Sn2GeS2Se4 in No. 8, nanosheet, 1 monolayer
functional: LDA
remark: doubtful
EA: 5.5 eV

YInSc4Al4N10 in P-1
functional: PET-OMAD-S (machine-learned potential)
bulk modulus: 194 GPa